DFT results

PBEsol run on half-Heusler LiCdP in F-43m finished: formation energy from the elements = -0.47 eV/atom